First-principles data

## HgCuO2(0 1 0) [C2/m, no. 12], 7.5 Å film
hybrid DFT (HSE06) results
remark: doubtful
EA: 5.08 eV

## hP12-WB2, Au substituting for W, 25% Au
rMS-RPBEl results
average DOS within approximately ±0.4 eV of the Fermi level: 0.266 states/eV per atom

## Pt2HfScLa [I-4m2, no. 119], Zr substituting for Hf, 20% Zr
hybrid DFT (HSE06) results
average DOS within approximately ±0.4 eV of the Fermi level: 0.710 states/eV per atom

## PtV4(10-11) [R-3m, no. 166], 7.0 Å film
DFT (r2SCAN) results
average DOS within approximately ±0.2 eV of the Fermi level: 0.998 states/eV per atom

## Cd5Se3Te2(0 1 0) [R3m, no. 160], 4.4 Å film
AM05 results
remark: doubtful: it includes the strain energy of another functional's geometry
γ_surf: 0.23 J m⁻²

## InRhRuTi(1 1 0) [F-43m, no. 216], 4.4 Å film
N12 results
E_vac − EF: 4.25 eV

## TiFe6Sn6 [P6/mmm]
mBEEF results
remark: not the ground state
average DOS within approximately ±0.4 eV of the Fermi level: 0.468 states/eV per atom
spin polarisation of the electronic states near the Fermi level: -25.46 %
max. atomic spin moment ms: 2.578 μB

## NiSe2 [P-3m1, no. 164], two-dimensional (2D) nanosheet, 1 layer
optB86b-vdW results
EA: 5.03 eV

## Cu2BaGeSe4 [P3_121, no. 152], Hg substituting for Cu, 1 in 6
SCAN results
remark: doubtful: it includes the strain energy of another functional's geometry
energy of substitution: 0.88 eV

## IrZrBa(1 0 0) [P4/nmm, no. 129], 14.0 Å film
hybrid DFT (HSE06) results
computed E_gap: 0.00 eV

## NiMoNb3Ti [I4/mmm, no. 139]
SOGGA results
ΔEf: -0.12 eV per atom

## YHf2Ni9 [C2/m], neutral Ni vacancy (site 2 of 3), 36-atom cell, from the pure elements
r2SCAN+rVV10 results
remark: doubtful: it includes the strain energy of another functional's geometry
energy of formation: 1.08 eV

## NbPt3 [P21/m], Mn substituting for Pt (site 1 of 4), 8.33% Mn
PBEsol+DMFT results
largest paramagnetic-state d-shell local moment at long times: 3.463 μB
max. d-shell μ_inst: 3.627 μB

## Y2H2BrI3 [P3m1, no. 156], neutral missing Y atom (site 1 of 2), 32-atom cell
r2SCAN+D3(BJ) results
average outward breathing displacement of the defect's nearest neighbours: 0.359 Å
maximum host-atom displacement Δr_max: 0.359 Å

## Al4AgYGe2(10-10) [R-3m, no. 166], 4.9 Å film
DFT-PBEsol results
γ_surf: 1.20 J m⁻²

## HfZr2Se3Te3 [Cm]
rVV10 results
average DOS within approximately ±0.2 eV of the Fermi level: 0.213 states/eV per atom
VRH shear modulus G: 18.79 GPa
Young's modulus (Voigt–Reuss–Hill average): 46.43 GPa
Voigt-Reuss-Hill Poisson ratio ν_VRH: 0.236

## ZnBe3Se4 [P-43m, no. 215], I substituting for Se, 1 in 32
MS0 results
remark: doubtful: it includes the strain energy of another functional's geometry
energy of substitution: 3.28 eV

## V3Ti5C2N2 [Cm, no. 8]
hybrid DFT (HSE06) results
remark: doubtful: it includes the strain energy of another functional's geometry
ΔEf: -1.00 eV per atom

## CoPt2 [Cmcm], (001) surface, 5.7 Å film
DFT (r2SCAN) results
E_vac − EF: 5.26 eV

## InBa2O3Br [P4/nmm, no. 129], neutral missing O atom (next to 1 In), 28-atom cell
hybrid DFT (HSE06) results
maximum host-atom displacement Δr_max: 0.363 Å

## GaIn2AsSb2(1 0 0) [I-4m2, no. 119], 8.8 Å film
r2SCAN+D3(BJ) results
VBM depth below vacuum: 4.77 eV

## ZrHfCGe [P-6m2, no. 187], neutral missing Hf atom, 32-atom cell
DFT (r2SCAN) results
average outward breathing displacement of the defect's nearest neighbours: 0.137 Å
maximum host-atom displacement Δr_max: 0.138 Å

## YMg2As2 [P-3m1, no. 164]
HSEsol results
computed E_gap: 0.00 eV

## SrB2PtO6 [R-3, no. 148], Ge substituting for B, 1 in 8
DFT-PBEsol results
energy of substitution: 3.82 eV